Q: What does r2SCAN+rVV10 give for initially clean Ru(10-10) after adsorption of 2.2 H atoms per nm² (0.92 nm² cell) (remark: from a provisional projection; its electronic state is in doubt; r2SCAN+rVV10's magnetism here may be an artefact)?
A: The mean H-Ru ICOHP for added hydrogen bonded to 2 Ru is -2.14 eV and the mean H-Ru bond order (ICOBI) for added H bonded to 2 Ru is 0.33.